When CoNiAl2 [Amm2] is calculated with PET-OMat-S (machine-learned potential), the heat of formation is -0.37 eV per atom.

We ran SOGGA11 on Mg₄Pt₂PdIn [R3̄m, no. 166] and found that its heat of formation is -0.63 eV per atom.